Simulation summary

| Compound | Space group | System | Method | Remark | Result |
|---|---|---|---|---|---|
| In$_3$Se$_4$ | - | Pb substituting for In (6-fold site) in a sheet, sublattice concentration 1/12 | r2SCAN | - | average DOS within approximately ±0.4 eV of the Fermi level 0.181 states/eV per atom |
| LaPd4Ga | Cmmm | In substituting for Ga, 1 in 6 | r2SCAN+SOC | - | average DOS within approximately ±0.4 eV of the Fermi level 0.338 states/eV per atom |
| KZrTe$_2$ | R3m | Sb substituting for Te (site 2 of 2), sublattice concentration 1/14 | r2SCAN | - | average DOS within approximately ±0.4 eV of the Fermi level 0.524 states/eV per atom |
| NbS | P3m1 | Mo substituting for Nb, 1 in 18 | HISS | - | average DOS within approximately ±0.4 eV of the Fermi level 0.479 states/eV per atom |
| PtSeTe | P$\bar{3}$m1 | neutral Se monovacancy, supercell of 24 atoms | r2SCAN+D3(BJ) | - | average DOS within approximately ±0.4 eV of the Fermi level 0.337 states/eV per atom |
| YAu8Al2 | C2/m | La substituting for Y, 1 in 4 | HSE06 | - | average DOS within approximately ±0.4 eV of the Fermi level 0.240 states/eV per atom |
| CuNiCo$_6$Al$_4$ | I4/mmm | - | optB86b-vdW | - | average DOS within approximately ±0.4 eV of the Fermi level 0.987 states/eV per atom; spin polarisation in the vicinity of the Fermi level -33.42 %; maximum atom-resolved spin moment 0.646 μB |
| BaNi$_4$O$_8$ | R$\bar{3}$m | Co substituting for Ni (site 1 of 2), 25% Co substitution | r2SCAN | - | average DOS within approximately ±0.4 eV of the Fermi level 0.398 states/eV per atom; spin polarisation in the vicinity of the Fermi level 89.64 %; net spin magnetization integrated over the cell 1 μB; maximum atom-resolved spin moment 0.369 μB |
| epsilon-W$_2$C | - | Sb substituting for W, sublattice concentration 1/18 | HSE06 | - | average DOS within approximately ±0.4 eV of the Fermi level 0.401 states/eV per atom |
| TaCo$_2$Al | Fm$\bar{3}$m | Ni substituting for Al, sublattice concentration 1/8 | r2SCAN | doubtful | average DOS within approximately ±0.4 eV of the Fermi level 0.358 states/eV per atom; spin polarisation in the vicinity of the Fermi level 65.89 %; net spin magnetization integrated over the cell 13 μB; maximum atom-resolved spin moment 1.073 μB |
| TiNb$_2$TaC$_4$ | P4/mmm | neutral C monovacancy (next to 4 Nb and 2 Ta), supercell of 32 atoms | HSEsol | - | average DOS within approximately ±0.4 eV of the Fermi level 0.260 states/eV per atom |
| Hf$_4$Zr$_3$C$_3$N$_4$ | Cm | B substituting for C (site 2 of 3), sublattice concentration 1/9 | SOGGA11 | - | average DOS within approximately ±0.4 eV of the Fermi level 0.236 states/eV per atom |
| La$_6$CN$_2$O$_3$ | C2/m | - | HISS | - | average DOS within approximately ±0.4 eV of the Fermi level 0.192 states/eV per atom |
| AgRh3Pt5 | Fmm2 | - | LDA | - | average DOS within approximately ±0.4 eV of the Fermi level 1.621 states/eV per atom |
| Co5Se8 | I-4m2 | - | PBEsol | - | average DOS within approximately ±0.4 eV of the Fermi level 0.669 states/eV per atom |
| Pt$_5$PdZn$_2$ | Pbam | neutral antisite Zn on the Pt sublattice (site 3 of 3), supercell of 32 atoms | HSE03 | - | average DOS within approximately ±0.4 eV of the Fermi level 0.621 states/eV per atom |